## tetragonal Li2BF5 [#141]
r²SCAN results
average atomic basin volume of lithium from Bader analysis: 3.0 Å^3
average atomic basin volume of boron from Bader analysis: 1.0 Å^3
average atomic basin volume of fluorine from Bader analysis: 14.4 Å^3

## orthorhombic ScTeBr [#59]
r2SCAN+rVV10 results
energy above the hull (EAH): 23 meV per atom
cohesive energy: 4.38 eV per atom
theoretical density: 4.61 g/cm3
energy of formation including the spin-orbit interaction: -1.640 eV per atom

## rhombohedral Mg9Sc2Sr [#166]
r²SCAN results
remark: metallic, and in good metals electrons carry most of the heat
B/G ratio: 1.44
longitudinal wave speed c_L: 5.89 km/s
transverse wave speed c_T: 3.53 km/s
Debye-averaged speed of sound: 3.91 km/s
θ_Debye: 396 K
minimal lattice thermal conductivity (k_min): 0.83 W/m·K

## monoclinic Pd3NiNa4O8 [#12]
r2SCAN+U results
average spin moment per Ni atom including induced moments: 2 Bohr magnetons

## Ni5O8 [Imm2]
r2SCAN+U results
electron effective mass m_e* along the b direction: 1.3 m_e
electron m* (∥ c): 14 m_e
electron effective mass along a: 30 m_e

## orthorhombic InZn2ZrHf [#38]
r²SCAN results
average atomic basin volume of hafnium from Bader analysis: 17.1 Å^3
average atomic basin volume of zirconium from Bader analysis: 16.8 Å^3
average atomic basin volume of zinc from Bader analysis: 17.3 Å^3
average atomic basin volume of indium from Bader analysis: 24.6 Å^3

## tetragonal SrSe2 [#140]
r2SCAN+rVV10 results
elastic stiffness constant C11: 78.8 GPa
elastic stiffness constant C12: 49.7 GPa
elastic stiffness constant C13: 23.4 GPa
elastic stiffness constant C33: 79.5 GPa
elastic stiffness constant C44: 27.1 GPa
elastic stiffness constant C66: 53.2 GPa

## rhombohedral Ir8MnY3 [#160]
r²SCAN results
total magnetic moment per atom: 0.00 μ_B/atom